Computed values

## reaction WH2Cp2(g) + 4/3 (CH3)2NNH2(g) → W(s) + 2 cyclo[CH2CH2CH2CHCH](g) + 4/3 CH3NCH2(g) + 2/3 N2(g)
ωB97M-V with measured sublimation enthalpies results
remark: this method missed its lab check
reaction enthalpy at 298 K: -2.30 eV

## reaction Ru(CH2CHCHCH2)(PhEt)(g) + 26/3 O3(g) → Ru(s) + 12 CO2(g) + 6 H2(g) + 2 H2O(g), PhEt: ethylbenzene
ωB97M(2) with measured sublimation enthalpies results
remark: the same calculation in ωB97M-V missed its lab check
reaction enthalpy at 298 K: -70.68 eV

## reaction 1/2 [Cu(iPr-amd)]2(g) + 1/2 [Al(N(CH3)2)3]2(g) + 1/2 H2(g) → Cu(s) + Al(N(CH3)2)2(iPr-amd)(g) + HN(CH3)2(g), iPr-amd: N,N'-diisopropylacetamidinate
ωB97M-V with measured sublimation enthalpies results
remark: this method missed its lab check
reaction enthalpy at 298 K: -0.61 eV

## the reaction Rh(C2H4)2(acac)(g) + 13/2 H2(g) → Rh(s) + 2 CO(g) + 7 CH4(g), acac: acetylacetonate
CCSD(T) with measured sublimation enthalpies results
reaction enthalpy at 298 K: -5.21 eV

## heterogeneous reaction Ti(C6H6)2(gas) + 2 SiHCl3(gas) + 20 H2(gas) → TiSi2(solid) + 12 CH4(gas) + 6 HCl(gas)
CCSD(T) with measured sublimation enthalpies and rev-vdW-DF2's formation energy of the solid results
reaction enthalpy at 298 K: -8.48 eV

## reaction CoCp(CO)2(g) + 5 NH3(g) → Co(s) + 5 HCN(g) + 2 CO(g) + 15/2 H2(g)
ωB97M(2) with measured sublimation enthalpies results
remark: the same calculation in ωB97M-V missed its lab check
reaction enthalpy at 298 K: 11.00 eV

## reaction Ni(EtCp)2(g) + 28 N2O(g) → Ni(s) + 14 CO2(g) + 9 H2(g) + 28 N2(g)
ωB97M-V with measured sublimation enthalpies results
remark: this method missed its lab check
reaction enthalpy at 298 K: -83.83 eV

## reaction 5 Mo(N(CH3)2)4(g) + Si3H8(g) → Mo5Si3(s) + 14 HN(CH3)2(g) + 6 CH3NCH2(g)
ωB97M(2) with measured sublimation enthalpies and rev-vdW-DF2's formation energy of the solid results
remark: the same calculation in ωB97M-V missed its lab check
reaction enthalpy at 298 K: -7.38 eV

## the reaction IrCp(CO)2(g) + 1/2 H2(g) → Ir(s) + CpH(g) + 2 CO(g)
CCSD(T) with measured sublimation enthalpies results
reaction enthalpy at 298 K: 0.96 eV